Within PET-OMAD-S (machine-learned potential), Nb2AsP (space group Imm2) (-2.25% biaxial strain in the (001) plane) is found to have an energy relative to the unstrained cell of 15.18 meV/atom and a mean in-plane stress, positive in tension of -6.642 GPa.

LiC (space group No. 71) (+3% uniaxial deformation along [001]) was studied in PET-MAD-S 1.6 (machine-learned potential), where its energy relative to the unstrained cell equals 2.548 meV/atom and its uniaxial stress, positive in tension equals 2.333 GPa.

Within PET-MAD-S 1.6 (machine-learned potential), ordered Sn0.25Si0.25Ge0.5 (space group No. 115) ((001)-plane biaxial strain: +1%) is found to have an energy relative to the unstrained cell of 1.637 meV/atom and a mean in-plane stress, positive in tension of 1.011 GPa.

Within r2SCAN+rVV10, ordered Hf0.5Ti0.5S2 (space group No. 164) (+2.4% strain along [0001], no Poisson relaxation) is found to have an energy relative to the unstrained cell of 0.994 meV/atom and a uniaxial stress, positive in tension of 0.797 GPa.

Within PET-OMAD-S (machine-learned potential), Rh2CuN2Cl2 (space group No. 160) ((11-20)-plane biaxial strain: +0.75%) is found to have an energy relative to the unstrained cell of 0.904 meV/atom and a mean in-plane stress, positive in tension of 1.389 GPa.

Within rev-vdW-DF2, MoTeO6 (space group Pmn21) (-1% biaxial strain in the (010) plane) is found to have an energy relative to the unstrained cell of 2.051 meV/atom and a mean in-plane stress, positive in tension of -2.572 GPa.

Mo2W3Ta (space group No. 38) (applied [100]–[001] shear of +4.5%) was studied in EAM (force field), where its energy relative to the unstrained cell equals 13.19 meV/atom and its shear stress equals 5.858 GPa.

LiBO2 (space group P21/c) (-2.25% uniaxial strain along [001], other dimensions held) was studied in CHGNet 0.3.0 (machine-learned potential), where its energy relative to the unstrained cell equals 0.599 meV/atom and its uniaxial stress, positive in tension equals -0.896 GPa.

TiMg2GeO6 (space group No. 146) ((0001)-plane biaxial strain: +2.4%) was studied in rigid-ion Morse (force field), where its energy relative to the unstrained cell equals 15.31 meV/atom and its mean in-plane stress, positive in tension equals 9.654 GPa.

Co11Ti5 (space group No. 99) ((100)-plane biaxial strain: -0.8%) was studied in MEAM (force field), where its energy relative to the unstrained cell equals 0.979 meV/atom and its mean in-plane stress, positive in tension equals -1.668 GPa.

Within MACE-MPA-0 (machine-learned potential), Al2TaNbO8 (space group Pnc2) (+0.75% biaxial strain in the (100) plane) is found to have an energy relative to the unstrained cell of 1.268 meV/atom and a mean in-plane stress, positive in tension of 2.588 GPa.

Within PET-MAD-S 1.6 (machine-learned potential), ordered Ge0.75Si0.25 (space group No. 115) ((100)-plane biaxial strain: -3%) is found to have an energy relative to the unstrained cell of 19.28 meV/atom and a mean in-plane stress, positive in tension of -4.812 GPa.

Zn2HgSeTe2 (space group No. 156) ((10-10)-plane biaxial strain: +3%) was studied in GGA-PBEsol, where its energy relative to the unstrained cell equals 12.26 meV/atom and its mean in-plane stress, positive in tension equals 2.317 GPa.

ordered In0.5Ga0.5S0.5Se0.5 (space group No. 160) (+1.6% biaxial strain parallel to (0001), zero out-of-plane strain) was studied in PBE+D3(BJ), where its energy relative to the unstrained cell equals 3.910 meV/atom and its mean in-plane stress, positive in tension equals 1.602 GPa.

Within GGA-PBEsol, TiMg2SiO6 (space group No. 146) (+1.2% uniaxial deformation along [11-20]) is found to have an energy relative to the unstrained cell of 1.232 meV/atom and a uniaxial stress, positive in tension of 3.807 GPa.

ZnCd2Se3 (space group No. 119) (-3% biaxial strain parallel to (001), zero out-of-plane strain) was studied in MACE-MPA-0+D3(BJ) (machine-learned potential), where its energy relative to the unstrained cell equals 16.54 meV/atom and its mean in-plane stress, positive in tension equals -3.561 GPa.